crystal; space group; case; method; remark; result
CuNO3; Pnma; -; HSE06+D3; -; "calculated minimum vertical gap between the valence and conduction bands 2.60 eV; volumetric mass density 3.39 g/cm³"
B6 Gd1 Mg1 Ru1; P2/m, no. 10; -; DFT-HSE06; -; calculated band gap E_g 0.00 eV
Mg1 Nd2 O6 Sn1; P2₁/c, no. 14; -; DD-RSH-CAM; 4f levels left out; offset of the lowest direct gap above the band gap calculated with DD-RSH-CAM 0.08 eV
LaAl3O6; C2/m; temperature: 300; Boltzmann equation in r2SCAN; -; "direction-averaged lattice contribution to the thermal conductivity at 300 K from Boltzmann transport theory at the r2SCAN level 15.49 W/m·K; r2SCAN phonon thermal conductivity κ_ph in the direction of poorest heat conduction at 300 K 11.96 W/m·K; lattice thermal conductivity anisotropy κ_max/κ_min at 300 K (r2SCAN) 1.5; average frequency-normalised phonon broadening at 300 K at the r2SCAN level 1.2 %; off-diagonal fraction κ_OD/κ_L at 300 K (BTE, r2SCAN) 3.77 %"
O8 Sn1 Zr3; P2, no. 3; -; G₀W₀@r2SCAN (with r2SCAN's spin-orbit coupling added); -; "calculated spin-orbit-corrected G0W0 minimum direct gap 5.82 eV; calculated minimum direct gap minus fundamental gap from G0W0 with spin-orbit coupling 0.11 eV"
Ta3Al2; Cmmm; -; r2SCAN, intrinsic part, bands filled at 300 K; -; "r2SCAN SHC -730 ħ/e S/cm; unconventional spin Hall conductivity (r²SCAN, spin polarisation along the spin flow) 244 ħ/e S/cm"
As1 Nb1 Zr1; Pnma, no. 62; -; DFT-r2SCAN; -; "shear modulus G 93 GPa; elastic modulus (E) 234 GPa"
Au3 Cs2 Zn3; R3̄m, no. 166; (0001) face; DFT-r2SCAN; -; surface energy γ 0.31 J/m^2
Cu1 Lu1 O2; P6₃/mmc, no. 194; (101̄1) face; DFT-r2SCAN; -; surface energy γ 1.12 J/m^2
Ni1 Si2 Y1 Zn1; I4̄m2, no. 119; -; DFT-r2SCAN; -; ρ(300 K) 12.3 μΩ·cm
Al2 Ge2 O7; C2/c, no. 15; -; DFT-r2SCAN; -; optical dielectric constant calculated with r2SCAN 2.96
S6 Th2 Zr1; P6̄2m, no. 189; -; MPB, on r2SCAN+rVV10 with the gap of HSE06; -; shortest anomalous-dispersion wavelength λ_min of a waveguide 2205 nm